hybrid DFT (HSE06) run on AlZn₂Au₂ (P2/c), neutral Al antisite on the Zn site (12-fold site), supercell size: 30 atoms, reference: pure elements (remark: doubtful: it includes the strain energy of another functional's geometry) finished: formation enthalpy = -0.38 eV
DFT (PBEsol) run on BiCa (P4/mmm), neutral C interstitial, Bi-rich environment, 32 atoms per supercell finished: formation enthalpy = 2.61 eV
MS1 run on SnGeTe₂ (Pm), neutral Ge antisite on the Sn site (site 2 of 2), supercell size: 32 atoms, reference: pure elements (remark: doubtful: it includes the strain energy of another functional's geometry) finished: formation enthalpy = 0.30 eV
optPBE-vdW run on AlCr₂VB₄ (Pmmm), neutral N interstitial, supercell size: 32 atoms, reference: pure elements (remark: doubtful: it includes the strain energy of another functional's geometry) finished: formation enthalpy = 0.43 eV
rSCAN run on AlGaBN₃ (Cmc2₁), neutral Al antisite on the B site, supercell size: 24 atoms, reference: pure elements (remark: doubtful: it includes the strain energy of another functional's geometry) finished: formation enthalpy = -1.12 eV
DFT (r2SCAN) run on Mn₃Cr₂V (P4/mmm), neutral Mn vacancy (next to 4 Cr and 4 V), supercell size: 24 atoms, reference: pure elements (remark: doubtful: a missing or small moment may come from starting with too little spin, or none) finished: formation enthalpy = 1.87 eV
r2SCAN+SOC run on Ru₂LaSrGe₂ (P4mm), neutral Ru antisite on the La site, supercell size: 24 atoms, reference: pure elements (remark: doubtful: it includes the strain energy of another functional's geometry) finished: formation enthalpy = 4.10 eV
OFR2 run on Sc₂GeO₅ (C2/c), neutral O vacancy (site 5 of 8), supercell size: 48 atoms, reference: pure elements (remark: doubtful: it includes the strain energy of another functional's geometry) finished: formation enthalpy = 4.23 eV
N12 run on Sn₃AuCa₃Ge₂ (P31m), neutral Sn vacancy, supercell size: 27 atoms, reference: pure elements (remark: doubtful: it includes the strain energy of another functional's geometry) finished: formation enthalpy = 1.15 eV
hybrid DFT (HSE06) run on Ru₅Cr (Cm), neutral Cr antisite on the Ru site (site 1 of 5), Cr-rich environment, 36 atoms per supercell (remark: doubtful: it includes the strain energy of another functional's geometry) finished: formation enthalpy = 1.83 eV
DFT (PBEsol) run on Cu₃AgSr₂As₄ (P-4m2), neutral Cu vacancy (4-fold site), supercell size: 30 atoms, reference: pure elements finished: formation enthalpy = 0.48 eV
DFT-LDA run on MgZn7S4Se4 (P1), neutral Se vacancy (site 2 of 4), 32-atom cell, from the pure elements (remark: doubtful: it includes the strain energy of another functional's geometry) finished: formation enthalpy = 3.64 eV
WC run on Cu₄Ca₂Si₃P (P4mm), neutral Cu vacancy (next to 2 P and 2 Si), supercell size: 30 atoms, reference: pure elements (remark: doubtful: it includes the strain energy of another functional's geometry) finished: formation enthalpy = 1.13 eV
DFT (PBEsol) run on SnIn₅Sb₃Te (P1), neutral Sb antisite on the In site (site 4 of 5), supercell size: 30 atoms, reference: pure elements finished: formation enthalpy = 1.01 eV
hybrid DFT (HSE06) run on Pb3Bi2S6 (P-1), neutral S vacancy (site 7 of 7), 44-atom cell, from the pure elements (remark: doubtful: it includes the strain energy of another functional's geometry) finished: formation enthalpy = 1.86 eV
r2SCAN+rVV10+SOC run on Pd₉TiTe₂ (P4/mmm), neutral Ti antisite on the Te site, supercell size: 24 atoms, reference: pure elements (remark: doubtful: it includes the strain energy of another functional's geometry) finished: formation enthalpy = -1.46 eV